Simulation summary

CoNiGeSi [Pmn21], (010) surface, 15.8 Å film by PBE (remark: doubtful: it includes the strain energy of another functional's geometry) → surface energy σ 2.02 J m-2
(11-20) MnFeCo surface [P3m1, #156], 6.1 Å thick by PBEsol (remark: doubtful) → surface energy σ 3.03 J m-2